First-principles data

With r2SCAN+U, we obtain for CsCoO2 (space group No. 62) a net magnetization of 0.0 μ_B/atom.

With DFT-r2SCAN, we obtain for LaMgAuP2 (space group No. 156) a formation energy per atom of -1.1 eV per atom.

Calculations on KAuSe (space group No. 63) with r2SCAN+rVV10 yield a net magnetization of 0.0 μ_B/atom.

With DFT-r2SCAN, we obtain for LiGd4O2N3 (space group P3m1) a V/N of 15 Å³ per atom.